Q: What does r2SCAN+U, with HSE06's ε∞ give for B₂MnO₆Zr in R3̄?
A: The highest phonon frequency at Γ with the non-analytical term correction is 1392 cm^-1.

Task: estimate the r2SCAN, with HSE06's ε∞ result for Ca₂Mn₃O₈ in C2/m.
Answer: highest phonon frequency at Γ with the non-analytical term correction 740 cm^-1

Q: What does r2SCAN+U, with HSE06's ε∞ give for CaMnNdO₆Ti in Pc?
A: The highest phonon frequency at Γ with the non-analytical term correction is 772 cm^-1.

Q: What does r2SCAN, with HSE06's ε∞ give for orthorhombic YMnO3 in Pnma?
A: The highest phonon frequency at Γ with the non-analytical term correction is 732 cm^-1.

Task: estimate the r2SCAN, with HSE06's ε∞ result for Ca2Fe7O11 in C2/m.
Answer: highest phonon frequency at Γ with the non-analytical term correction 734 cm^-1

Task: estimate the r2SCAN+U, with HSE06's ε∞ result for Cu₁₆FeO₂₄Sr₇ in Cm.
Answer: highest phonon frequency at Γ with the non-analytical term correction 693 cm^-1

Task: estimate the r2SCAN, with HSE06's ε∞ result for FeNd₃O₆ in Cmc2₁.
Answer: highest phonon frequency at Γ with the non-analytical term correction 655 cm^-1

Task: estimate the r2SCAN+U, with HSE06's ε∞ result for zircon-type CrO₄Y.
Answer: highest phonon frequency at Γ with the non-analytical term correction 946 cm^-1